Calculations on ZnIr2Se4 (space group Fd-3m) (temperature: 300, mass of: Ir, mass: 102.9) with Boltzmann equation in r2SCAN, with Ir's mass set to 102.9 yield a share of the lattice thermal conductivity that is tunnelling between modes at 300 K by the Boltzmann equation in r2SCAN, with one element's mass changed of 1.44 %, a share of the heat-carrying phonons' scattering that is by four-phonon collisions at 300 K by the Boltzmann equation in r2SCAN, with one element's mass changed of 4.2 %, a free path beyond which half of the heat is carried at 300 K by the Boltzmann equation in r2SCAN, with one element's mass changed of 124.1 nm, a lattice thermal conductivity along a at 300 K by the Boltzmann equation in r2SCAN, with one element's mass changed of 16.04 W/(m K), a lattice thermal conductivity along b at 300 K by the Boltzmann equation in r2SCAN, with one element's mass changed of 16.04 W/(m K) and a lattice thermal conductivity along c at 300 K by the Boltzmann equation in r2SCAN, with one element's mass changed of 16.04 W/(m K).

With Boltzmann equation in r2SCAN+rVV10, with Mg's mass set to 112.4, we obtain for MgSb2 (space group I4122) (temperature: 300, mass of: Mg, mass: 112.4) a share of the lattice thermal conductivity that is tunnelling between modes at 300 K by the Boltzmann equation in r2SCAN, with one element's mass changed of 3.00 %, a share of the heat-carrying phonons' scattering that is by four-phonon collisions at 300 K by the Boltzmann equation in r2SCAN, with one element's mass changed of 9.0 %, a free path beyond which half of the heat is carried at 300 K by the Boltzmann equation in r2SCAN, with one element's mass changed of 47.2 nm, a lattice thermal conductivity along a at 300 K by the Boltzmann equation in r2SCAN, with one element's mass changed of 1.82 W/(m K), a lattice thermal conductivity along b at 300 K by the Boltzmann equation in r2SCAN, with one element's mass changed of 1.82 W/(m K) and a lattice thermal conductivity along c at 300 K by the Boltzmann equation in r2SCAN, with one element's mass changed of 2.74 W/(m K).

Calculations on WMoSe2S2 (space group Pmc21) (temperature: 300, mass of: W, mass: 96.0) with Boltzmann equation in r2SCAN+rVV10, with W's mass set to 96 yield a share of the lattice thermal conductivity that is tunnelling between modes at 300 K by the Boltzmann equation in r2SCAN, with one element's mass changed of 0.00 %, a share of the heat-carrying phonons' scattering that is by four-phonon collisions at 300 K by the Boltzmann equation in r2SCAN, with one element's mass changed of 2.0 %, a free path beyond which half of the heat is carried at 300 K by the Boltzmann equation in r2SCAN, with one element's mass changed of 172.9 nm, a lattice thermal conductivity along a at 300 K by the Boltzmann equation in r2SCAN, with one element's mass changed of 76.73 W/(m K), a lattice thermal conductivity along b at 300 K by the Boltzmann equation in r2SCAN, with one element's mass changed of 72.42 W/(m K) and a lattice thermal conductivity along c at 300 K by the Boltzmann equation in r2SCAN, with one element's mass changed of 3.63 W/(m K).

Calculations on Sc3In5O12 (space group R-3) (temperature: 300, mass of: Sc, mass: 114.8) with Boltzmann equation in r2SCAN, with Sc's mass set to 114.8 yield a share of the lattice thermal conductivity that is tunnelling between modes at 300 K by the Boltzmann equation in r2SCAN, with one element's mass changed of 9.36 %, a share of the heat-carrying phonons' scattering that is by four-phonon collisions at 300 K by the Boltzmann equation in r2SCAN, with one element's mass changed of 3.0 %, a free path beyond which half of the heat is carried at 300 K by the Boltzmann equation in r2SCAN, with one element's mass changed of 118.1 nm, a lattice thermal conductivity along a at 300 K by the Boltzmann equation in r2SCAN, with one element's mass changed of 11.10 W/(m K), a lattice thermal conductivity along b at 300 K by the Boltzmann equation in r2SCAN, with one element's mass changed of 11.10 W/(m K) and a lattice thermal conductivity along c at 300 K by the Boltzmann equation in r2SCAN, with one element's mass changed of 11.40 W/(m K).

With Boltzmann equation in r2SCAN, with Rh's mass set to 27, we obtain for spinel MgRh2O4 (space group Fd-3m) (temperature: 300, mass of: Rh, mass: 27.0) a share of the lattice thermal conductivity that is tunnelling between modes at 300 K by the Boltzmann equation in r2SCAN, with one element's mass changed of 1.29 %, a share of the heat-carrying phonons' scattering that is by four-phonon collisions at 300 K by the Boltzmann equation in r2SCAN, with one element's mass changed of 2.5 %, a free path beyond which half of the heat is carried at 300 K by the Boltzmann equation in r2SCAN, with one element's mass changed of 129.1 nm, a lattice thermal conductivity along a at 300 K by the Boltzmann equation in r2SCAN, with one element's mass changed of 55.12 W/(m K), a lattice thermal conductivity along b at 300 K by the Boltzmann equation in r2SCAN, with one element's mass changed of 55.12 W/(m K) and a lattice thermal conductivity along c at 300 K by the Boltzmann equation in r2SCAN, with one element's mass changed of 55.12 W/(m K).

Calculations on Ga3Rh5O12 (space group R3) (temperature: 300, mass of: Ga, mass: 102.9) with Boltzmann equation in r2SCAN, with Ga's mass set to 102.9 yield a share of the lattice thermal conductivity that is tunnelling between modes at 300 K by the Boltzmann equation in r2SCAN, with one element's mass changed of 1.42 %, a share of the heat-carrying phonons' scattering that is by four-phonon collisions at 300 K by the Boltzmann equation in r2SCAN, with one element's mass changed of 4.1 %, a free path beyond which half of the heat is carried at 300 K by the Boltzmann equation in r2SCAN, with one element's mass changed of 155.8 nm, a lattice thermal conductivity along a at 300 K by the Boltzmann equation in r2SCAN, with one element's mass changed of 21.56 W/(m K), a lattice thermal conductivity along b at 300 K by the Boltzmann equation in r2SCAN, with one element's mass changed of 21.56 W/(m K) and a lattice thermal conductivity along c at 300 K by the Boltzmann equation in r2SCAN, with one element's mass changed of 21.81 W/(m K).

Calculations on ordered Mg0.5Zn0.5O (space group P3m1) (temperature: 300, mass of: Mg, mass: 65.4) with Boltzmann equation in r2SCAN, with Mg's mass set to 65.4 yield a share of the lattice thermal conductivity that is tunnelling between modes at 300 K by the Boltzmann equation in r2SCAN, with one element's mass changed of 0.19 %, a share of the heat-carrying phonons' scattering that is by four-phonon collisions at 300 K by the Boltzmann equation in r2SCAN, with one element's mass changed of 8.1 %, a free path beyond which half of the heat is carried at 300 K by the Boltzmann equation in r2SCAN, with one element's mass changed of 103.5 nm, a lattice thermal conductivity along a at 300 K by the Boltzmann equation in r2SCAN, with one element's mass changed of 49.88 W/(m K), a lattice thermal conductivity along b at 300 K by the Boltzmann equation in r2SCAN, with one element's mass changed of 49.88 W/(m K) and a lattice thermal conductivity along c at 300 K by the Boltzmann equation in r2SCAN, with one element's mass changed of 45.92 W/(m K).

With Boltzmann equation in r2SCAN, with Hg's mass set to 24.3, we obtain for MgHgSi2As4 (space group I-4) (temperature: 300, mass of: Hg, mass: 24.3) a share of the lattice thermal conductivity that is tunnelling between modes at 300 K by the Boltzmann equation in r2SCAN, with one element's mass changed of 0.90 %, a share of the heat-carrying phonons' scattering that is by four-phonon collisions at 300 K by the Boltzmann equation in r2SCAN, with one element's mass changed of 18.7 %, a free path beyond which half of the heat is carried at 300 K by the Boltzmann equation in r2SCAN, with one element's mass changed of 119.3 nm, a lattice thermal conductivity along a at 300 K by the Boltzmann equation in r2SCAN, with one element's mass changed of 10.04 W/(m K), a lattice thermal conductivity along b at 300 K by the Boltzmann equation in r2SCAN, with one element's mass changed of 10.04 W/(m K) and a lattice thermal conductivity along c at 300 K by the Boltzmann equation in r2SCAN, with one element's mass changed of 8.27 W/(m K).